Within r²SCAN, a (111) slab of NiFeB2 [Amm2, No. 38] (slab: large) is found to have a hydrogen adsorption energy calculated with the r²SCAN functional of -0.48 eV, a chlorine adsorption energy calculated with the r²SCAN functional of -0.88 eV and a r²SCAN adsorption energy difference ΔE_H* − ΔE_Cl* of 0.40 eV. Within r²SCAN, Zn5Y26SrBaS23 [P4/mmm, No. 123] is found to have a formation energy per atom of -1.92 eV atom⁻¹.